Simulation summary

Formula  Space group  Theory  Result
Sc2IrAgGa4  Amm2  r2SCAN meta-GGA  unscreened Drude plasma energy 3.75 eV; minimum Drude plasma frequency over polarization directions 3.01 eV; first (lowest) plasmon energy 14.71 eV; solar energy absorption of an opaque layer 45 %; visible transmittance T<sub>vis</sub> at a film thickness of 10 nm 25 %; spectral extent of optical hyperbolicity 0.00 eV
Ba<sub>3</sub>Pd<sub>2</sub>O<sub>7</sub>  I4/mmm  r2SCAN meta-GGA  unscreened Drude plasma energy 3.60 eV; minimum Drude plasma frequency over polarization directions 0.28 eV; solar energy absorption of an opaque layer 57 %; visible transmittance T<sub>vis</sub> at a film thickness of 10 nm 66 %; spectral extent of optical hyperbolicity 0.54 eV; average interband dielectric loss factor ε″ over the 800–2500 nm band 5.7